[HISS] near-interface V_N, Si3N4 on the polar faces of Al0.25Ga0.75N, amorphous Si3N4 on Al0.25Ga0.75N(000-1) (N face), interface no. 2, 5.3 Å from the interface into the Si3N4, site with 3 Si nearest neighbours (remark: one site in one model; one charge is only metastable; includes a wider rearrangement of the stack; a lower state of another sort isn't counted; the same calculation in HSE06 missed its lab check): transition level above valence band of Al0.25Ga0.75N (+1/0) = 5.39 eV
[r2SCAN] Ga dangling bond (backed by three N) with added H near the interface of Al2O3 on Al0.25Ga0.75N(0001), d = 0.8 Å into Al0.25Ga0.75N, interface 1: Ga-polar Al0.25Ga0.75N(0001)/Al2O3 (remark: one site in one model; a metastable level in HSE06; a lower structure may be missing; the passivant doesn't stay bonded at the defect; the defect moves or rebonds away from this site; the same calculation in HSE06 missed its lab check): transition level above valence band of Al0.25Ga0.75N (+2/+1) = 1.59 eV, transition level above valence band of Al0.25Ga0.75N (+1/0) = 0.14 eV
[r2SCAN] an N dangling bond (backed by three Ga) near the interface of SiO2 on the polar faces of Al0.25Ga0.75N, 1.1 Å into the Al0.25Ga0.75N from interface 2, the N face, (000-1), of Al0.25Ga0.75N against SiO2 (remark: one site in one model; the same calculation in HSE06 failed its lab check on Si and SiC): transition level above valence band of Al0.25Ga0.75N (0/-1) = 1.42 eV